DFT results

compound  symmetry  case  experiment  functional  remark  result
Co1 F4 Se2 Y2  P2/m, no. 10  -  -  r²SCAN+rVV10  -  net magnetization 0.00 μB per atom
dhcp FeH  P63/mmc  (10-12) surface  -  r2SCAN  -  surface energy per unit area 1.01 J/m^2
r-BS  -  -  -  r²SCAN+rVV10  -  density ρ 2.59 g/cm3; signed distance to the hull of all other phases (positive above) -43 meV per atom; cohesive energy of the solid 5.18 eV atom⁻¹
Mo5Se8  R3m  -  -  r²SCAN+rVV10  -  density ρ 6.53 g/cm3; cohesive energy of the solid 4.38 eV atom⁻¹; electronic density of states at the Fermi level N(E_F) 0.433 per eV per atom
Au2 Bi1 Si3  Cmcm, no. 63  ISPIN = 1  -  r2SCAN  -  mean atomic volume 22.2 Å3/atom
Cr1 Ge2  P4/mmm, no. 123  -  -  r2SCAN  -  modulus of rigidity (G) 68 GPa; Young modulus 169 GPa
Be1 Mo2 O4  Fd-3m, no. 227  -  -  r²SCAN+U  -  maximum local magnetic moment 1.81 Bohr magnetons; magnetic polarization J 0.92 T
Ag1 Mg3 Sb3  Cm, no. 8  -  -  r²SCAN+rVV10  -  formation enthalpy -0.33 eV atom⁻¹
monoclinic CuF2  -  -  -  r²SCAN+rVV10  -  calculated energy gap 1.32 eV
B3 I2 N3  Pc, no. 7  -  -  r²SCAN+rVV10  -  net magnetization 0.00 μB per atom
Na1 Pd1 Zn1  Cmcm, no. 63  -  -  r2SCAN  -  net magnetization 0.00 μB per atom
HfMnCoAl  P4/nmm  -  -  r2SCAN  -  mean atomic volume 14.6 Å3/atom
Co3 Ga1 Ge2 Sc3  P-62m, no. 189  -  -  r2SCAN  -  mean atomic volume 15.6 Å3/atom
Fe7 Ge1(331)  Fm-3m, no. 225  -  -  r²SCAN+rVV10  -  surface energy per unit area 2.50 J/m^2
Pb6 Se5  C2/m, no. 12  -  -  r²SCAN+rVV10  -  density ρ 8.28 g/cm3; signed distance to the hull of all other phases (positive above) 110 meV per atom; cohesive energy of the solid 3.42 eV atom⁻¹; electronic density of states at the Fermi level N(E_F) 0.08 per eV per atom
Ge  P21  (001) surface  Ge (phase not stated): ionisation energy = 4.8 eV (photothreshold)  r2SCAN  -  ionization potential 4.95 eV
NiPd6InTe  P4/mmm  -  -  r2SCAN  the magnetic order is undecided  maximum local magnetic moment 1.31 Bohr magnetons; magnetic polarization J 0.09 T; magnitude of the spin polarization at the Fermi level 0.00 %
F7 Pt1 Ti1  C2/c, no. 15  -  -  r²SCAN+rVV10  -  mean atomic volume 13.0 Å3/atom
Al3 B6 H4 Li1 O16  R3m, no. 160  -  -  HSE06  -  calculated energy gap 8.81 eV
Au2 Co1 Pd2  I4/mmm, no. 139  -  -  r2SCAN  -  modulus of rigidity (G) 40 GPa; Young modulus 112 GPa
Fe1 O4 Ta1  I4_1md, no. 109  -  -  r²SCAN+U  -  net magnetization 0.00 μB per atom
Cd1 Cu2 S4 Si1  I-42m, no. 121  -  -  AFQMC on cohesion (against r²SCAN+rVV10)  -  auxiliary-field quantum Monte Carlo correction to the cohesive energy -0.15 eV atom⁻¹
Cr2 S1 Se2  Pbcn, no. 60  -  -  HSE06  -  calculated lowest direct bandgap 0.92 eV
Ag2 Cu1 P1  I4/mmm, no. 139  -  -  r²SCAN+rVV10  -  formation enthalpy 0.30 eV atom⁻¹
O4 Ru1 W1  P2_1, no. 4  double counting: following, bands: r2scan, kelvin: 600  -  r²SCAN+DMFT at 600 K, paramagnetic  -  largest persistent on-site moment along one axis in the paramagnetic DMFT solution 0.02 Bohr magnetons; maximum root-mean-square z component of the instantaneous local moment in DMFT 1.18 Bohr magnetons
Si3 Ti2 Y2  P2_1/c, no. 14  -  -  r2SCAN  -  maximum local magnetic moment 1.10 Bohr magnetons; magnetic polarization J 0.00 T; magnitude of the spin polarization at the Fermi level 0.00 %; E(lowest non-FM order) − E(FM) -30 meV per magnetic atom
Co1 Li2 O12 P4  Pbcn, no. 60  -  -  HSE06  the magnetic order is undecided  net magnetization 0.00 μB per atom
B3 K2 Na3  P4mm, no. 99  -  -  r2SCAN  -  mean atomic volume 32.3 Å3/atom
CaMo3P  P-3m1  -  -  r2SCAN  -  density ρ 6.26 g/cm3; signed distance to the hull of all other phases (positive above) 104 meV per atom; cohesive energy of the solid 4.91 eV atom⁻¹; electronic density of states at the Fermi level N(E_F) 0.28 per eV per atom
Fe2 Mo1 O6  I4_1md, no. 109  -  -  r²SCAN+U  -  mean atomic volume 10.8 Å3/atom
Ge5 Mn6 Si1 Ta3 Ti3  P-62m, no. 189  -  -  r2SCAN  -  B_0 143 GPa
La1 Mo1 N3  C2/c, no. 15  -  -  HSE06  -  calculated lowest direct bandgap 3.11 eV